| Crystal | Case | Method | Remark | Stable charge with the Fermi level at the VBM of amorphous InGa3Zn2O8 [e] | Stable charge with the Fermi level at the CBM of amorphous InGa3Zn2O8 [e] |
|---|---|---|---|---|---|
| O vacancy plus added NH near the interface between amorphous HfO₂ and the amorphous InGa₃Zn₂O₈ beneath it | 0.2 Å into the amorphous HfO2 from interface 1 | r²SCAN | one site in one model; shallow levels aren't counted; the passivant doesn't stay bonded at the defect; includes a wider rearrangement of the stack; a more oxidized form may be more stable | 6 | 4 |